DFT results

1. O absorbed interstitially beneath the Ni-terminated (100) surface of δ-phase Ni₂Si, lattice parameters ordered b < a < c, 1.9 atoms nm⁻² O, minimum-energy site at most 2.15 Å deep: BEEF-vdW on rescaled rev-vdW-DF2 geometries (remark: the same calculation in rev-vdW-DF2 missed its lab check on pure metals; the clean slab may be magnetic; a whole plane shifted sideways, so it may depend on the slab's size) E_abs(O) relative to gas-phase H₂O minus H₂ (negative = energetically favorable) 2.17 eV
2. interstitial O atom in the subsurface layers of the Si/Ti-terminated Ti₅Si₃(0001) slab, O in its lowest-energy position at 2.15–4.3 Å depth, 2.1 atoms nm⁻²: rev-vdW-DF2 (remark: this method missed its lab check on pure metals) E_abs(O) relative to gas-phase H₂O minus H₂ (negative = energetically favorable) -3.62 eV, energy relative to adsorbed O -0.42 eV
3. hydrogen interstitial in the subsurface region of Cu(111), H in its lowest-energy position at 2.15–4.3 Å depth, 2.0 atoms nm⁻²: rev-vdW-DF2 incorporation energy of H with μ_H = ½ E(H₂) (gas-phase molecule, negative if exothermic) 0.50 eV
4. interstitial N atom in the subsurface layers of the Ni/Si-terminated NiSi(010) slab, lattice parameters ordered b < a < c, 1.7 atoms nm⁻² N, minimum-energy site at most 2.15 Å deep: BEEF-vdW on rescaled rev-vdW-DF2 geometries (remark: the same calculation in rev-vdW-DF2 missed its lab check on pure metals; a host atom moved far off its site; metastable, as a structure with a displaced host atom lies lower) E_abs(N) vs. NH₃(g) − 3/2 H₂(g) (exothermic if < 0) 1.96 eV, energy relative to adsorbed N 2.04 eV